| crystal | space group | functional | average Zr-site bond length (2 nearest neighbors) [angstrom] |
|---|---|---|---|
| K2ZrCl2I4 | #12 | DFT-r2SCAN | 2.449 |